crystal & case & theory & remark & intensity-weighted mean harmonic frequency [1/cm] \\
\hline
OH-terminated α-cristobalite SiO$_{2}$(101) with 4.9 single Si-OH groups per nm² & band of the scissor of CH2 bonded to two C (mixed with the bend of CH bonded to two C and Ir; C-C stretch of CH bonded to two C and Ir; 3 modes per cell) at the reacting site after the step O-H* + Ir(MeCp)(chd) → O-Ir(chd)* + MeCpH (chd = 1,3-cyclohexadiene), supercell cross-section 1.6 nm² & DFT-PBEsol & such values missed their lab check in r2SCAN+rVV10; the product may have lower forms & 1413 \\